Computed values

With revTPSS, we obtain for rhombohedral Sm (remark: 4f moments left out) a spin moment of samarium of 0.00 μ_B. Experiment gives it an ordered moment of 0.1 μB (rhombohedral, for Sm).

Calculations on InCl3 (space group C2/m) with r2SCAN yield a computed direct band gap of 4.29 eV.